First-principles data

| compound | symmetry | system | method | remark | result |
|---|---|---|---|---|---|
| alpha-Al2O3 | - | vacancy-carbon pair (V_{Al}–C_{Al}), charge +3, spin 5/2, about C1 symmetry, nucleus: C with 3 O at 1.28 to 1.29 Å, part of the defect, 6.48 Å from the atom with the most spin | HSE06 | - | ¹³C isotropic hyperfine parameter a_iso 0.01 MHz; ¹³C anisotropic hyperfine parameter b (A∥ = a + 2b) 0.20 MHz; N↑ − N↓ in the atom's Voronoi cell 0.000 electrons |
| wurtzite AlN | P63mc | Ga on Al's site next to a vacancy of N, in its lowest form at each charge | HSE06 | not checked against measurements | min eig(Pij), elastic dipole tensor, q = +1, EF − E_VBM = 0 (positive for expansion) -3.8 eV; intermediate principal value of the elastic dipole tensor (positive = expansive) for charge state +1, Fermi level at the VBM -1.9 eV; P_max(q = +1, EF = E_VBM), largest eigenvalue of the elastic dipole tensor (positive = expansion) 7.6 eV |
| Li2CuP | P63/mmc, hexagonal | geometry optimized at the r²SCAN level | LAK + Boltzmann transport with a constant mean free path | the same calculation in r2SCAN missed its lab check; so anisotropic that a polycrystal's value can lie far from the mean | ordinary RH (B ∥ a, B → 0, 295 K) -28.3 ×10⁻¹⁰ m³/C; weak-field ordinary Hall constant at 295 K for a c-axis field (positive if hole-like) 43.9 ×10⁻¹⁰ m³/C; direction-averaged ordinary low-field Hall coefficient RH at 295 K (negative for electrons) -4.24 ×10⁻¹⁰ m³/C |
| amorphous In-Ga-Zn oxide (In:Ga:Zn = 4:1:1) | - | O atom (bonded to 3 In and 1 Ga; to 2 In and 1 Ga without the defect; 3.72 Å from the defect) at interstitial H (charge +1; as a hydroxyl; nearest metals In at 2.7 Å, In at 2.8 Å, In at 2.9 Å, In at 3.0 Å and In at 3.1 Å) | r²SCAN | not checked against measurements; a learned potential made the glass; includes a lasting rearrangement of the glass; without the cell's charged background, about 0.2 eV higher per unit of positive charge; with the core hole its sign may differ | initial-state chemical shift of the O 1s binding energy from its mean in the defect-free film 0.45 eV; initial-state contribution to the O 1s binding energy shift, referenced to the same atom with no defect present 0.29 eV |
| the reaction Mo(CH2CHCH2)Cp(CO)2(g) + 16/3 O3(g) → Mo(s) + 8 CO2(g) + 2 CO(g) + 5 H2(g) | - | - | rev-vdW-DF2 | this method missed its lab check, putting depositions too far uphill | reaction energy without zero-point or thermal corrections -36.93 eV; free energy change of the reaction at 200 °C, 1 bar of each gas -42.99 eV; free energy change of the reaction at 300 °C, 1 bar of each gas -44.10 eV; free energy change of the reaction at 400 °C, 1 bar of each gas -45.21 eV |
| YCu4In | F-43m, cubic | geometry optimized at the r²SCAN level | r²SCAN | its Fermi surface is small, so slight doping could change this greatly | product of bulk resistivity and electron mean free path, ρ₀λ, for constant mean free path 256 ×10⁻¹⁶ Ω m² |
| Si2ON2 | Cmc21, orthorhombic | tantalum interstitial (Ta_{i}), dopant-favourable growth limit, μ_Ta − μ_Ta(elemental) = -0.77 eV | r2SCAN with HSE06 band edges | a lower state may be missing; not checked against measurements | formation energy in the +1 charge state with the Fermi level at the valence band maximum 4.01 eV; formation energy in the 0 charge state with the Fermi level at the valence band maximum 7.49 eV; formation energy in the -1 charge state with the Fermi level at the valence band maximum 11.99 eV; formation energy in the -2 charge state with the Fermi level at the valence band maximum 17.57 eV |
| isolated neutral Cl–K atom pair | - | lowest-energy state found, with respect to the isolated atoms | scalar-relativistic LDA | not checked against measurements | interaction energy ΔE_int at 0.45 Å 1011.5 eV; interaction energy ΔE_int at 0.5 Å 763.1 eV; interaction energy ΔE_int at 0.6 Å 466.8 eV; interaction energy ΔE_int at 0.7 Å 307.6 eV; interaction energy ΔE_int at 0.8 Å 203.0 eV; interaction energy ΔE_int at 0.9 Å 130.9 eV |
| aqueous equilibrium [Cu(H2O)4]⁺ + S2O3²⁻ ⇌ [Cu(S2O3)(H2O)3]⁻ + H2O | - | ligand, in any protonation state: thiosulfate | ωB97M-V/SMD//B3LYP-D4 with no outer waters | this method missed its lab check; the method's mean absolute error on like measurements is 8.1 log units | binding constant expressed as log10 K at 25 °C 14.1; ΔrG⦵(25 °C) -80.7 kJ mol⁻¹ |
| In-Ga-Zn oxide (amorphous, 3:1:1 metal atomic ratio) | - | Zn atom (bonded to 4 O; 3.76 Å from the defect) at an O vacancy (charge +2; the missing O was bonded to 2 In and 1 Zn; nearest metals In at 2.6 Å, In at 2.6 Å, Zn at 2.9 Å, Ga at 3.1 Å and In at 3.5 Å) | r²SCAN | such values missed their lab check; a learned potential made the glass; includes a lasting rearrangement of the glass; the sign means little, as η is near 1 | C_Q (e²qQ/h) of ⁶⁷Zn -20.6 MHz; electric-field-gradient (EFG) asymmetry η 0.98 |
| Sc-doped, O-deficient Pca2_1 Hf0.5Zr0.5O2 with Sc on 6.25% of cation sites and O vacancies on 1.56% (charge-compensating) plus 3.12% (uncompensated) of the O sites | - | cell and ions relaxed to zero stress, single Hf15Zr15Sc2O61 SQS cell | r2SCAN+rVV10 | - | crystallographic density 7.946 g/cm³; effective phonon frequency of the polar modes 311 1/cm |
| amorphous Si3N4 surface with 4.3 F/nm² and 4.3 NH/nm² | - | etch step (*N)3SiF + HCl(g) → (*N)2SiClF + *NH (HCl breaking the Si-N back bond), central Si with r(Si–F) = 1.58 Å and r(Si–N) = 1.73, 1.77, 1.80 Å before reaction, scissile bond 1.77 Å, A_cell = 1.16 nm² | HSE06-D3(BJ)//r2SCAN+rVV10 | r2SCAN+rVV10 missed its lab check on barriers; a higher saddle may lie on the way; its edge-sharing tetrahedra may be unusually reactive; one patch of a glass that a learned potential made; one site of one small amorphous model; the saddle covers only a later part of the step; the surface is metastable, as it has a lower form | Ea (from the adsorbed state) 0.99 eV; transition-state energy minus the sum of the isolated reactant energies 0.57 eV |
| 4H-SiC | - | nitrogen interstitial (N_{i}), 4H polytype, charge +2, spin 1/2, about Cs symmetry, nucleus: C with 1 N at 1.27 Å and 2 Si at 1.90 Å, 1.27 Å from the atom with the most spin | PBEsol on HSE06 geometries | - | ¹³C isotropic hyperfine parameter a_iso -13.0 MHz; ¹³C anisotropic hyperfine parameter b (A∥ = a + 2b) 19.0 MHz; N↑ − N↓ in the atom's Voronoi cell 0.163 electrons |
| gas-phase dissociation ZnEt(NEtMe)⁻ → Zn(NEtMe)⁻ + C2H5 | - | - | ωB97M-V//ωB97X-D3(BJ) | not checked against measurements; the ion is at best metastable | fragmentation energy at 0 K 1.27 eV |
| clean InP(110) | - | surface In atom (bonded to 3 P, and to O of the adsorbate; 0.5 Å below the adsorbate-free surface's top heavy atom; one of 2 alike) beside the adsorbed product of the step MoO2Cl2 → MoO2Cl* + Cl*, at a coverage of 0.68/nm² | PBEsol ΔSCF on r2SCAN+rVV10 geometries | its lab check passed, but had no case like this; its calibration, in a metal, may not carry over; the product may have lower forms | In 3d5/2 core-level binding energy (CLBE, from the surface's pre-adsorption vacuum level, aligned to one measured peak) 449.16 eV |
| clean Ru(0001) surface | - | reaction [C6H17N2Si]* + Ru(PhEt)(Et-chd) → [C6H17N2Si]Ru(PhEt)* + Et-chd (Ru(PhEt)(Et-chd) = (1-ethyl-1,4-cyclohexadiene)(ethylbenzene)ruthenium) at a full inhibitor layer of bis(dimethylamino)dimethylsilane (bound by SiMe2(NMe2)2 → SiC6H17N2* + ½ H2; 1.9 per nm²), 1.57 nm² slab cell, gas phase at 10 Pa | transition-state theory on rev-vdW-DF2//r2SCAN+rVV10 | not checked against measurements; from a constrained structure, not a true saddle; the separated products may be too high; with estimated vibrations | log10 of the net rate per site in s⁻¹ at 150 °C, for this reaction in the absence of competing ones -27.4; log10 of the net rate per site in s⁻¹ at 250 °C, for this reaction in the absence of competing ones -22.2; log10 of the net rate per site in s⁻¹ at 350 °C, for this reaction in the absence of competing ones -18.6 |
| InGaZnO4 | P2/m, monoclinic | fluorine-aluminum pair (F_{i}–Al_{Ga}), Ga and Zn ordered in rows, charge +2, spin 3/2, about C1 symmetry, nucleus: O with 1 Ga at 1.84 Å and 1 Al at 1.96 Å, 3.74 Å from the atom with the most spin | PBEsol on HSE06 geometries | - | isotropic hyperfine parameter a for ¹⁷O -8.75 MHz; ¹⁷O anisotropic HFCC A_aniso (A∥ = A_iso + 2A_aniso) -23.6 MHz; CQ(¹⁷O) -5.84 MHz; N↑ − N↓ in the atom's Voronoi cell 0.465 electrons |
| gas-phase dissociation tBu-amd → CH3C(N)NC(CH3)3 + tBu | - | parent molecule: the neutral radical of the N,N'-di-tert-butylacetamidinato ligand | ωB97M-V//ωB97X-D3(BJ) | not checked against measurements | ΔE_diss(0 K) 2.84 eV |
| aminated monoclinic HfO2(001), with 3.8 bridging NH2 and 3.8 bridging OH per nm² | - | Br atom (bonded to Hf of the surface; accepting an H bond from N, accepting 2 H bonds from O) of reacted HBr (split into Br (on Hf) and H (on O)), coverage 0.95 per nm² | HSE06 ΔSCF on r2SCAN+rVV10 geometries | its lab check passed, but had no case like this; the surface is metastable, as it has a lower form; other products may be lower | Br 3d5/2 core-level binding energy (CLBE, from the surface's pre-adsorption vacuum level, aligned to one measured peak) 72.83 eV |
| the (433) twin boundary in C11b WSi2 | - | - | PBEsol | not checked against measurements | interfacial energy of the grain boundary 1.805 J m⁻² |
| gaseous ZrF | - | name: zirconium monofluoride | ωB97M-V//ωB97X-D3(BJ) | a ground state's spin is unsure | cation relaxation energy (E_relaxed − E_neutral geometry) 0.02 eV; energy change on structural relaxation of the anion after vertical electron attachment -0.06 eV |
| 180° (100) wall between ferroelectric domains of Pca21 orthorhombic ZrO2 | - | with polar layers in register and the tetragonal pattern intact, strained -2% biaxially in the plane normal to the polar axis | r2SCAN+rVV10 | not checked against measurements | calculated electronic band gap (of a single domain, on the supercell's k-mesh) 4.4 eV; calculated electronic band gap (with the walls, on the supercell's k-mesh) 4.3 eV; VBM energy measured from the VBM of a single domain 0.05 eV; conduction band edge relative to a single domain's -0.02 eV |
| reaction of the HF2⁻ anion with SiH3–SnH3 (model compound for SiGeSn) that cleaves the Si–Sn linkage in water | - | 3 added explicit waters, c(etchant) = 1 mol/L, along the associative path | ωB97M-V/SMD//B3LYP-D4 | this method missed its lab check | gas-phase electronic contribution to the activation free energy at 25 °C -51.1 kJ mol⁻¹; continuum solvation contribution to the Gibbs energy of activation at 25 °C 59.9 kJ mol⁻¹; contribution of the zero-point energy change to the free energy of activation at 25 °C 7.7 kJ mol⁻¹; thermal enthalpy correction to ΔG‡ (excluding ZPE) at 25 °C 1.4 kJ mol⁻¹; entropic contribution (−TΔS‡) to the Gibbs free energy of activation at 25 °C 42.0 kJ mol⁻¹ |
| hexagonal GaN | - | nitrogen-silicon pair (N_{i}–Si_{Ga}), charge 0, atom: N with 1 N at 1.44 Å, 1 Si at 1.66 Å and 1 Ga at 1.86 Å, part of the defect | PBEsol ΔSCF on r2SCAN geometries | such values missed their lab check | ΔBE(N 1s) vs. defect-free bulk -0.22 eV |
| gas-phase electron-impact dissociative ionization Sc(SiH3)Cl2 + e⁻ → Sc(SiH3)Cl⁺ (rearranged) + Cl + 2e⁻ | - | - | ωB97M-V//ωB97X-D3(BJ) | not checked against measurements | thermodynamic threshold energy at 0 K 11.80 eV |
| the reaction CHC* + O* → C2* + OH* on Ir(111) | - | - | rev-vdW-DF2 | this method missed its lab check | transition-state energy relative to the separately adsorbed reactants 1.63 eV |
| polar orthorhombic (Pca21) HfO2 with Al on 6.25% of the cation sites and V on 6.25% of the cation sites | - | stress-free, one quasi-random Hf28Al2V2O64 cell, single domain, axis 1 the long one and 3 along the polarization as counted from fluorite | PBEsol | not checked against measurements | substrate-clamped piezoelectric response d33,f along c -4.64 pm/V |
| the reaction SiHF3* → SiF3* + H* on Si-terminated PtSi(011) (axes b < a < c) | - | - | optB88-vdW//rev-vdW-DF2 | the same calculation in rev-vdW-DF2 missed its lab check | reaction barrier measured from the adsorbed reactant 0.47 eV; TS energy vs. gas-phase reactant 0.17 eV |
| dissociation of adsorbed SiF2I into adsorbed SiFI and F on Si/Ti-terminated C54 TiSi2(131) (a < b < c setting) | - | - | harmonic transition-state theory on r2SCAN+rVV10//rev-vdW-DF2 | the same calculation in rev-vdW-DF2 missed its lab check on barriers | log10 k_fwd (s⁻¹) at 200 °C 6.9; log10 k_fwd (s⁻¹) at 300 °C 7.8; log10 k_fwd (s⁻¹) at 400 °C 8.5; log₁₀(k_−1/s⁻¹), reverse step, per site with θ = 1 for each reacting adsorbate, T = 300 °C 1.9 |
| Mo3Al | Pm-3n | interstitial Mo | r²SCAN | not checked against measurements | defect formation energy (effective), E_f^eff, for the on-stoichiometry crystal at 300 °C 7.68 eV |
| gas-phase EI fragmentation MoOS + e⁻ → [MoS]⁺ + O + 2e⁻ | - | - | ωB97M-V//ωB97X-D3(BJ) | not checked against measurements | thermodynamic threshold energy at 0 K 13.51 eV |
| otherwise H-covered Si(001) with a (2×1) reconstruction | - | reaction GeCl4(g) → GeCl3* + Cl* (dissociative adsorption) at the two atoms of one dimer (bare Ge and bare Ge), A = 2.36 nm² per surface cell | rev-vdW-DF2//r2SCAN+rVV10 | not checked against measurements | E_ads before reaction (negative = bound) -0.43 eV; ΔE_rxn from the separated reactants to the product -2.36 eV |